DFT results

| crystal | symmetry | functional | compression modulus [GPa] |
|---|---|---|---|
| MgMnGe | P-62m | DFT (r2SCAN) | 63 |
| TiVCu | P4/nmm | DFT (r2SCAN) | 128 |
| GdThBi2 | R-3m | DFT (r2SCAN) | 65 |
| LaNiAs2 | I-4m2 | r2SCAN+rVV10 | 103 |
| MgInGaO4 | R3m | DFT (r2SCAN) | 169 |
| PbY2O2 | I4/mmm | DFT (r2SCAN) | 66 |
| titanium(II) selenide (TiSe) | Pnma | DFT (r2SCAN) | 107 |
| Mg2CoCr3S8 | R-3m | DFT (r2SCAN) | 91 |